We ran r²SCAN on CaMg2Pt2 (space group I4/mmm) and found that its quadrupole coupling size (Mg) is 0.761 MHz and its highest NQR line (Mg) is 0.228 MHz. We ran r²SCAN on ScNi2B2 (space group C2/c) and found that its mean Bader basin volume (Sc) is 10.5 Å³, its mean Bader basin volume (Ni) is 12.9 Å³ and its mean Bader basin volume (B) is 9.3 Å³.